DFT results

C₉H₁₂CuN₂O₇ in P1̄, triclinic by r2SCAN+rVV10 => net magnetic moment μ 0.0 μB/atom